The (001) surface of TiGe [Cmcm] (5.5 Å film) was studied in vdW-DF2, where its density of states within about 0.2 eV of the Fermi energy equals 0.522 states/eV per atom.

The (100) surface of MgInAl [P4/nmm] (6.2 Å film) was studied in DFT-LDA (remark: doubtful), where its density of states within about 0.2 eV of the Fermi energy equals 0.445 states/eV per atom.

Within DFT (PBEsol), Co2 Si2 W1 [I4/mmm] is found to have a density of states within about 0.2 eV of the Fermi energy of 0.741 states/eV per atom, a G<sub>VRH</sub> of 88.98 GPa, a Young's modulus (Voigt–Reuss–Hill average) of 238.0 GPa, an elastic tensor component C<sub>11</sub> of 335.1 GPa, an elastic tensor component C<sub>12</sub> of 211.1 GPa and an elastic tensor component C<sub>13</sub> of 178.2 GPa.

A (001)-oriented surface of Ca3 Cu1 Rh1 [Pmmn] (19.4 Å slab) was studied in GAM (remark: doubtful), where its density of states within about 0.2 eV of the Fermi energy equals 0.673 states/eV per atom.

A slab model of the (11-20) surface of Au1 Pd1 Sb1 Sn1 (approximately 8 Å thick, with Pb on the outermost Sn sites) was studied in optPBE-vdW, where its density of states within about 0.2 eV of the Fermi energy equals 0.454 states/eV per atom.

The (100) surface of V5GaAl2 [I4/mmm] (9.1 Å film) was studied in r2SCAN meta-GGA, where its density of states within about 0.2 eV of the Fermi energy equals 0.812 states/eV per atom.

A (110)-oriented surface of Ir2 V1 Zn1 [P4/mmm] (7.9 Å slab) was studied in HSEsol, where its density of states within about 0.2 eV of the Fermi energy equals 0.550 states/eV per atom.

Within SG4, a (10-11)-oriented surface of Ag1 Bi1 Sn1 [R-3m] (11.5 Å slab) is found to have a density of states within about 0.2 eV of the Fermi energy of 0.422 states/eV per atom.

The (010) surface of Zr2Ru3PdSi3 [Amm2] (21.7 Å film) was studied in DFT (PBEsol), where its density of states within about 0.2 eV of the Fermi energy equals 0.578 states/eV per atom.

Within r²SCAN+rVV10, a (110)-oriented surface of Ni2 Pd1 Sn4 [C2/m] (3.9 Å slab) (remark: doubtful) is found to have a density of states within about 0.2 eV of the Fermi energy of 0.601 states/eV per atom.

Within rev-vdW-DF2, an atomically thin sheet of S1 Se2 Te1 Zr2 [Cm] (1-layer slab) is found to have a density of states within about 0.2 eV of the Fermi energy of 0.118 states/eV per atom.

Within r²SCAN+SOC, a (10-10)-oriented surface of Co1 Fe2 Ni3 [P-3m1] (4.3 Å slab) is found to have a density of states within about 0.2 eV of the Fermi energy of 1.056 states/eV per atom, a maximum atom-resolved spin moment of 3.059 μ_B and a maximum absolute site-resolved orbital moment m<sub>orb</sub> of 0.083 μ_B.

A (11-20)-oriented surface of Ag1 Cu4 Pt2 [R3m] (6.7 Å slab) was studied in r²SCAN+D3(BJ), where its density of states within about 0.2 eV of the Fermi energy equals 0.486 states/eV per atom.

A slab model of the (110) surface of In1 Mg3 Zn2 (thickness t ≈ 9 Å (ordered-cell indices), Ca substitution at the outermost Mg sites) was studied in r2SCAN meta-GGA, where its density of states within about 0.2 eV of the Fermi energy equals 0.400 states/eV per atom.

A (11-20) film of Ni2CuIn2 (about 8 Å thick (on the ordered crystal's own axes), with Ag for the outermost In) was studied in DFT (PBEsol) (remark: doubtful), where its density of states within about 0.2 eV of the Fermi energy equals 0.504 states/eV per atom.

Within DFT-LDA, a (100)-oriented surface of As1 S1 Zr1 [Immm] (7.2 Å slab) is found to have a density of states within about 0.2 eV of the Fermi energy of 0.268 states/eV per atom.

Within r2SCAN meta-GGA, a (100)-oriented surface of Cr1 Ge1 Mn2 N1 [I4/mcm] (5.2 Å slab) is found to have a density of states within about 0.2 eV of the Fermi energy of 0.589 states/eV per atom, a spin polarization near E<sub>F</sub> of 10.39 % and a maximum atom-resolved spin moment of 3.167 μ_B.

Within r2SCAN meta-GGA, a (100)-oriented surface of Ge2 Lu2 Mg1 [P4/mbm] (10.6 Å slab) is found to have a density of states within about 0.2 eV of the Fermi energy of 0.341 states/eV per atom.

Within DFT (PBEsol), a (101)-oriented surface of Cu2 Hf3 Rh1 [P4/mmm] (9.2 Å slab) is found to have a density of states within about 0.2 eV of the Fermi energy of 1.056 states/eV per atom.

A slab model of the (10-10) surface of Ga3 Pt2 Sc3 (thickness t ≈ 12 Å (ordered-cell indices), Pd substitution at the outermost Pt sites) was studied in HSE06 hybrid DFT (remark: doubtful), where its density of states within about 0.2 eV of the Fermi energy equals 0.437 states/eV per atom.

Within HSEsol, a (10-10)-oriented surface of Co3 Ru1 [P-3m1] (6.7 Å slab) is found to have a density of states within about 0.2 eV of the Fermi energy of 0.426 states/eV per atom, a spin polarization near E<sub>F</sub> of -22.26 % and a maximum atom-resolved spin moment of 2.155 μ_B.

Within r2SCAN meta-GGA, the (100) surface of CoNiInSb [P21] (14.6 Å film) is found to have a density of states within about 0.2 eV of the Fermi energy of 0.625 states/eV per atom.

Within DFT (PBEsol), the (010) surface of ZrTa2C3 [C2/c] (4.8 Å film) is found to have a density of states within about 0.2 eV of the Fermi energy of 0.578 states/eV per atom.

Within HISS, In3 Ni2 [P-3m1] is found to have a density of states within about 0.2 eV of the Fermi energy of 0.243 states/eV per atom.